Calculated properties

Compound; Space group; System; Method; Remark; Result
TaPd6Cu5; -; (010) film, about 12 Å thick ({110} on the underlying tetragonal axes), with Au for the outermost Cu; DFT-PBEsol; -; density of states within about 0.2 eV of the Fermi level 0.357 states/eV per atom
WCl3Br; Immm; neutral Br interstitial, 30-atom cell, from the pure elements; r2SCAN+D3(BJ); -; formation energy 1.22 eV
tetragonal BaAg₂InSe₄(100) surface; #121; 3.6 Å film; DFT-HSE06; -; work function 6.25 eV
rhombohedral Y₃Sc₂(112̄0) surface; #166; 5.1 Å film; r2SCAN+SOC; -; work function 3.06 eV
tetragonal In₂SnS; #122; -; MS0; -; theoretical band gap 0.00 eV
chalcopyrite CuBS₂; -; substitutional palladium impurity at the copper site (Pd_Cu), 1 in 8; PBEsol+DMFT; -; "largest lasting moment of a d shell in the paramagnet 0.084 μB; largest instantaneous moment of a d shell 0.514 μB"
monoclinic Mg₂Cd₃Zn₃S₈; #6; substitutional copper impurity at the magnesium site (Cu_Mg) (site 2 of 2), 1 in 4; SevenNet-l3i5+D3(BJ) (machine-learned potential); -; substitution energy 2.89 eV
trigonal RbNaPb₂As₂; #156; substitutional antimony impurity at the lead site (Sb_Pb) (site 2 of 2), 1 in 8; DFT-r2SCAN; doubtful; substitution energy 0.57 eV
tetragonal TbNiSb₂(100) surface; #129; 4.3 Å film; DFT-PBEsol; -; "density of states within about 0.2 eV of the Fermi level 2.321 states/eV per atom; spin polarisation near the Fermi level -74.42 %; largest spin moment on one atom 5.728 μB"
rhombohedral Mg₄Ag₃Ge(112̄0) surface; #166; 11.6 Å film; DFT-PBEsol; -; surface energy 0.84 J/m²
Fe5Ag2Pt2Ni; Pmm2; -; DFT-PBEsol; -; mean distance from Ag to its 12 nearest neighbours 2.700 Å
tetragonal Ru₂CoAl₃; #139; substitutional iron impurity at the cobalt site (Fe_Co), 12.5% Fe; DFT-r2SCAN; doubtful; "density of states within about 0.4 eV of the Fermi level 0.491 states/eV per atom; spin polarisation near the Fermi level -4.03 %; net spin moment of the cell 2.799 μB; largest spin moment on one atom 2.933 μB"